Simulation summary

transition-state theory on r2SCAN+rVV10 run on α-cristobalite SiO2(101) with 4.9 single silanols per nm², etch step (*O)3SiF + H2O(g) + H2O(g) → (*O)2SiF(OH) + *OH + H2O(g) (H2O breaking the Si-O back bond, with a second H2O as the proton's relay), 1.63 nm² cell (remark: this method missed its lab check on barriers; the products lie above the transition state) finished: log10 of the rate constant of crossing the barrier in s⁻¹ (from the adsorbed state, 25 °C) = -10.7, log10 of the rate constant of crossing the barrier in s⁻¹ (from the adsorbed state, 250 °C) = -1.5, log10 of the rate constant of crossing the barrier in s⁻¹ (from the adsorbed state, 600 °C) = 3.3
DFT (r2SCAN) run on Sr-Sn co-doped wurtzite GaN with 12.5% Sr and 12.5% Sn on the cation sites, zero pressure, one Ga₃₆Sr₆Sn₆N₄₈ SQS, single-domain state (remark: not checked against measurements; the gap is narrow, which makes responses unsure) finished: elastic constant C11 = 258 GPa, elastic constant C12 = 114 GPa, elastic constant C13 = 93 GPa, elastic constant C33 = 274 GPa, elastic constant C44 = 69 GPa
hybrid DFT (HSE06) run on wurtzite GaN (space group P63mc), vacancy of Ga next to interstitial H, in its lowest form at each charge (remark: the spin is unsure; not checked against measurements) finished: change in formation energy at a hydrostatic volume change of -1.5% (charge 0) = 52 meV, change in formation energy at a hydrostatic volume change of +1.5% (charge 0) = -68 meV, change in formation energy at -2% biaxial strain in the (001) plane (charge 0) = 64 meV, change in formation energy at +2% biaxial strain in the (001) plane (charge 0) = -182 meV, change in formation energy at -1% strain under uniaxial stress along [100] in the most favourable orientation (charge 0) = 9 meV, change in formation energy at +1% strain under uniaxial stress along [100] in the most favourable orientation (charge 0) = -30 meV
r2SCAN-D4/SMD//B3LYP-D4 with no outer waters run on the aqueous conversion of [MoF3(OH)(H2O)2] (distorted octahedral, triplet) to [MoF3(OH)(H2O)] (trigonal bipyramidal, triplet), balanced by liquid water (remark: not checked against measurements) finished: standard Gibbs energy change at 25 °C = 25.2 kJ/mol
r2SCAN+rVV10 run on t-Hf₀.₅Zr₀.₅O₂:Gd (P42/nmc) with 12.5% Gd on the cation sublattice and 3.12% charge-compensating V_O on the O sublattice, 0% biaxial strain relative to the polar phase's (111) plane, lowest-energy orientation for this phase, one Hf₁₄Zr₁₄Gd₄O₆₂ SQS cell (remark: the tetragonal cell is distorted, and is tetragonal only on average; nearer to cubic than to tetragonal) finished: mean Born effective charge of Gd = 4.05 e, mean Born effective charge of Hf = 5.24 e, mean Born effective charge of Zr = 5.34 e, mean Born effective charge of O = -2.65 e
DFT (r2SCAN) run on fluorine incorporated in place of oxygen in an amorphous In-Ga-O network (In-to-Ga ratio of 2 to 1), EF at CBM, vs. ½F₂ and ½O₂, original O-site coordination: 1 Ga (1.85 Å) + 2 In (2.07, 2.11 Å) (remark: a learned potential made the glass; not checked against measurements; one site in one model; may include the glass's own relaxation) finished: formation energy (charge +1) = -1.02 eV
rev-vdW-DF2 run on reaction MoO(acac)2(OH)* → MoO2(acac)2* + H* on Mo(321), acac: acetylacetonate finished: O-H distance in the transition state (breaking bond) = 1.28 Å, magnitude of the transition state's imaginary frequency (rigid slab) = 1419 cm-1, net Bader charge on the adsorbate in the transition state = -3.16 e, zero-point correction to the forward barrier = -0.08 eV
DD-RSH-CAM run on zinc-blende BP, point defect Ti_B (remark: this method missed its lab check on levels) finished: emission width at 300 K (hole capture at charge 0) = 0.29 eV